DFT results

Crystal, Space group, Theory, Result
Mg2ZrS2O2, Cm, PBEsol, mh* (harmonic average over directions) 0.647 m0; modulus of rigidity (Hill average) 30.76 GPa; E_VRH 82.41 GPa; highest Γ-point phonon frequency of the simulation cell 578.8 cm⁻¹; Mg2ZrO4–Mg2ZrS4 mixing energy (C2/m endmembers as reference) 76.29 meV atom⁻¹; νH 0.340
SbAsN6, R3, PBEsol, mh* (harmonic average over directions) 0.449 m0; modulus of rigidity (Hill average) 50.84 GPa; E_VRH 131.6 GPa; elastic constant C11 129.2 GPa; elastic constant C12 83.15 GPa
Rb2InBiBrCl5, P1, r2SCAN, mh* (harmonic average over directions) 0.347 m0; highest Γ-point phonon frequency of the simulation cell 236.8 cm⁻¹; Rb2InBiCl6–Rb2InBiBr6 mixing energy (R3 endmembers as reference) -1.070 meV atom⁻¹
ZnIn3AsS4, P1, r2SCAN, mh* (harmonic average over directions) 0.453 m0
MgCdO2, I-42d, r2SCAN, mh* (harmonic average over directions) 1.029 m0; relative energy E_rel (reference: R-3m structure) 49.38 meV atom⁻¹
YAlP2, P3m1, LDA, mh* (harmonic average over directions) 1.218 m0
Sr4SSe3, Cmmm, r2SCAN, mh* (harmonic average over directions) 0.493 m0
LiAuP2, C2/m, r2SCAN, mh* (harmonic average over directions) 0.292 m0